DFT results

[DFT-r2SCAN] SrSi₂ [R-3m, rhombohedral] (remark: doubtful): Drude plasma energy (in the basal plane) = 1.600 eV